KLuTe2 (R-3m) by r2SCAN → calculated minimum vertical band gap 2.724 eV
Zr5Al (Cmmm), on the lattice of Zr5In by r2SCAN (remark: doubtful: the average over energy may be far from the value at the Fermi level itself, and can even change the other way) → density of electronic states g(E) within roughly 0.2 eV on either side of the Fermi level 1.081 states/eV per atom
YAlF6 (Fm-3m) by mBEEF → average volume per atom 16 Å³ per atom
hexagonal Ru₅Pt₃ (P6̄m2) by PBEsol → ρ(300 K) 14 micro-ohm cm
cubic Hf₄PdPt₃Ge₄ (P4̄3m), on the lattice of Ti4PdPt3Ge4 by HSE06 → lowest zone-center optical phonon frequency (negative if imaginary) 109.0 cm-1
monoclinic Zn₄Pb₂Se₄TeS (Cm) by mBJ → calculated minimum vertical band gap 2.259 eV
cubic Li₂Po (Fm3̄m) by vdW-DF-cx → average volume per atom 26 Å³ per atom
tetragonal CaZr₂Ru₂ (I4/mmm) by HISS (remark: without LO-TO splitting) → highest optical phonon frequency at Γ 244 cm-1
rhombohedral H₄SnNCl₃ (R3) by r2SCAN → average volume per atom 20 Å³ per atom
monoclinic La₂AgAuIn₂Ga₄ (C2), -0.8% biaxial strain in the (001) plane by PBEsol → average volume per atom 21 Å³ per atom
tetragonal ScZrV₂P₂ (I4mm) by WC → density of electronic states g(E) within roughly 0.2 eV on either side of the Fermi level 0.417 states/eV per atom
Rh5Cd (P4/mmm) by r2SCAN → density of electronic states g(E) within roughly 0.2 eV on either side of the Fermi level 1.263 states/eV per atom
tetragonal In₅P₂As₃ (I4̄m2) by AM05 (remark: doubtful: it includes the strain energy of another functional's geometry) → heat of formation -0.2 eV per atom
monoclinic InSn₃C₃N (Pm) by LDA (remark: doubtful: it includes the strain energy of another functional's geometry) → heat of formation 0.5 eV per atom
tetragonal Sr₂CaInO (P4/mmm) by MACE-MPA-0 (machine-learned potential) → lowest zone-center optical phonon frequency (negative if imaginary) 74.29 cm-1
In2Al3As5 (I-4m2) by PET-OMAD-S (machine-learned potential) → C44 38.69 GPa, ν_VRH 0.293, Vickers hardness HV from an empirical formula 4.469 GPa, longitudinal wave speed cL in a polycrystal 4.703 km s⁻¹, polycrystalline shear wave velocity 2.544 km s⁻¹, Debye temperature ΘD from the average sound velocity 289.6 K
monoclinic Pt₂GeSi (Cm), on the lattice of Sn2GeSi by LDA → density of electronic states g(E) within roughly 0.2 eV on either side of the Fermi level 0.418 states/eV per atom
orthorhombic BaCaGa₄O₈ (Imm2), at 15 GPa by HISS → calculated minimum vertical band gap 6.220 eV
tetragonal Sc₄Zr₂In₂ON (I4/mmm) by vdW-DF2 → average volume per atom 19 Å³ per atom
tetragonal NbVC (P4/nmm) by PBEsol → in-plane ρ0 × λ (⊥ c) 9.287 10⁻¹⁶ Ω m², c-axis resistivity scaling figure of merit (ρ0λ) 16.46 10⁻¹⁶ Ω m², ν_VRH 0.245, longitudinal wave speed cL in a polycrystal 8.006 km s⁻¹, polycrystalline shear wave velocity 4.650 km s⁻¹, Debye temperature ΘD from the average sound velocity 671.9 K
CaCdAl8O14 (C2), +1.5% uniaxial strain along [010] by r²SCAN+D3(BJ) → ε∞ (isotropic average) 2.779, isotropically averaged refractive index n(λ → ∞) 1.667
rhombohedral RbSnBr₃ (R3̄c) by r2SCAN → heat of formation -1.4 eV per atom
monoclinic Mg₃Zn₃SnO₈ (C2/m) by rigid-ion Morse (force field) → polycrystalline shear modulus in the Voigt-Reuss-Hill approximation 78.49 GPa, isotropic Young's modulus in the Voigt–Reuss–Hill (VRH) scheme 197.8 GPa, ν_VRH 0.260, longitudinal wave speed cL in a polycrystal 6.642 km s⁻¹, polycrystalline shear wave velocity 3.782 km s⁻¹, Debye temperature ΘD from the average sound velocity 573.3 K
tetragonal Sr₄CaS₅ (I4/mmm) by PBEsol → bulk modulus B0 55 GPa
monoclinic Li₃AgGe₂O₆ (P2₁) by HSE06 → calculated Eg 3.0 eV
tetragonal CaIrPtSi₂ (I4̄m2) by HSE12 (remark: without LO-TO splitting) → highest optical phonon frequency at Γ 496 cm-1
orthorhombic In₂Ga₂AlP₅ (Imm2) by HSE06 → calculated minimum vertical band gap 2.266 eV, harmonic average of the effective mass of holes over crystal directions 0.258 m_e
trigonal Ba₃Mg₂Cu₂As₄ (P3̄m1) by PET-OMat-S+D3(BJ) (machine-learned potential) → lowest zone-center optical phonon frequency (negative if imaginary) 47.61 cm-1
cubic Ta₃Ni (Pm3̄n), on the lattice of Ta3Pd by MACE-MPA-0 (machine-learned potential) (remark: without LO-TO splitting) → highest optical phonon frequency at Γ 102 cm-1
orthorhombic Cu₂HgGeS₂Te₂ (Fmm2) by PBEsol+D3(BJ) → density of electronic states g(E) within roughly 0.2 eV on either side of the Fermi level 0.098 states/eV per atom
rhombohedral RhCu (R3̄m) by PBEsol → density of electronic states g(E) within roughly 0.2 eV on either side of the Fermi level 1.323 states/eV per atom, mean carrier speed at the Fermi energy 3.513 10⁵ m/s, ħω_p (directional average) 7.052 eV, in-plane Drude plasma frequency 7.534 eV, Drude ħω_p (c-axis component) 5.973 eV, direction-averaged resistivity scaling figure of merit (ρ0λ) 4.933 10⁻¹⁶ Ω m²
tetragonal Y₃Co₂Ga (P4/mmm), on the lattice of Sc3Co2Ga by r2SCAN → density of electronic states g(E) within roughly 0.2 eV on either side of the Fermi level 0.572 states/eV per atom